Simulation summary

Calculations on the complex formed by a W substitutional on Hf and a Sc substitutional on Hf in ordered Hf$_{0.5}$Zr$_{0.5}$O$_2$ [Pc] (alloy with ordered site occupancies, energetically preferred defect structure taken separately for each charge) with r2SCAN (remark: its two charges lie on unlike sites or axes; not checked against measurements) yield a (0/+) level relative to the valence band maximum of 2.65 eV, a pressure dependence of the (+1/0) level above E$_V$, d(E$_T$ − E$_V$)/dP of 1 meV/GPa and a d(E$_C$ − E$_T$)/dp, +1/0 level of 13 meV/GPa. With DD-r2SCAN, we obtain for the complex formed by an interstitial H atom and a missing As atom in GaAs (μ$_{tot}$(q = +2) = 0 μB, μ$_{tot}$(q = +1) = 1 μB, q = +1 in a metastable atomic configuration) (remark: one charge is never the lowest (negative U)) a (+/2+) level relative to the valence band maximum of 0.74 eV and a (+/2+) level's depth below the conduction band minimum of 0.61 eV. With r2SCAN, we obtain for the complex formed by an Al substitutional on Hf and an Al substitutional on Hf in m-HfO$_2$ (μ$_{tot}$(q = -1) = 1 μB, μ$_{tot}$(q = -2) = 0 μB, q = -1 in a metastable atomic configuration) (remark: one charge is never the lowest (negative U); this method missed its lab check) a (2−/−) level relative to the valence band maximum of 0.52 eV and a (2−/−) level's depth below the conduction band minimum of 4.07 eV. Calculations on the complex formed by C on the Si site and C on the Si site in 3C-SiC (lowest-energy structure taken separately for each charge) with DD-r2SCAN (remark: the pair may not be bound; not checked against measurements) yield a (0/+) level relative to the valence band maximum of 0.44 eV, a pressure dependence of the (+1/0) level above E$_V$, d(E$_T$ − E$_V$)/dP of -23 meV/GPa and a d(E$_C$ − E$_T$)/dp, +1/0 level of 22 meV/GPa. Calculations on an extra Rh atom in amorphous Ta3N5 (mean over cells' lowest sites) with PBEsol on r2SCAN geometries (remark: not checked against measurements; a learned potential made the glass) yield a (+/3+) level relative to the valence band maximum of 0.78 eV. With DD-RSH-CAM, we obtain for an interstitial Mg atom in stibnite Sb$_2$S$_3$ [Pnma] (remark: a lower state may be missing; this method missed its lab check) a (0/2+) level relative to the valence band maximum of 1.32 eV and a (0/2+) level's depth below the conduction band minimum of 0.49 eV. With HSE06, we obtain for Fe substituting for N in free-standing single-layer h-BN (remark: such values missed their lab check) a (+/2+) level relative to the valence band maximum of -1.25 eV, a Fermi-level position of the +2/+1 charge-state transition, with the vacuum level as zero of -7.81 eV, a (0/+) level relative to the valence band maximum of 1.83 eV, a Fermi-level position of the +1/0 charge-state transition, with the vacuum level as zero of -4.74 eV, a (−/0) level relative to the valence band maximum of 4.60 eV and a Fermi-level position of the 0/-1 charge-state transition, with the vacuum level as zero of -1.97 eV. Calculations on a Si substitutional on As in ordered AlSb$_{0.125}$As$_{0.875}$ [F-43m] (ordered alloy, Wyckoff position 4b, coordinated by 4 Al at an average distance of 2.48 Å) with r2SCAN with HSE06 band edges + a hydrogenic model with r2SCAN's band mass (remark: this method missed its lab check) yield a (−/0) level relative to the valence band maximum of 0.08 eV and a (−/0) level's depth below the conduction band minimum of 1.57 eV.